Formula	Case	Method	Remark	Hf 4f7/2 binding energy (referenced to the vacuum level of the adsorbate-free surface, calibrated to one measured line) [eV]
bare monoclinic HfO2(-111)	surface Hf atom (bonded to 6 O, and to N of the adsorbate; 0.8 Å below the adsorbate-free surface's top heavy atom; one of 2 alike) beside intact adsorbed Ta(NMe2)5, coverage 0.76 per nm²	r²SCAN ΔSCF on r²SCAN+rVV10 geometries	its lab check passed, but had no case like this; partly dissociated, with a bond stretched by over 18%; its calibration, in a metal, may not carry over; less sure for a transition metal in a compound	21.45